We ran DFT-r2SCAN on an O atom (bonded to 2 In, 1 Ga and 1 Zn; 2.86 Å from the defect) at an O vacancy holding two H (charge 0; as two H on metals; the missing O was bonded to 3 In and 1 Ga; nearest metals Ga at 1.7 Å, In at 2.1 Å, In at 2.3 Å, In at 2.6 Å and Zn at 3.4 Å) in amorphous InGaZnO$_4$ (a-InGaZnO$_4$) (remark: such values missed their lab check; a learned potential made the glass; the sign means little, as η is near 1) and found that its oxygen-17 quadrupolar coupling C_Q is 2.09 MHz and its EFG asymmetry parameter η is 0.95.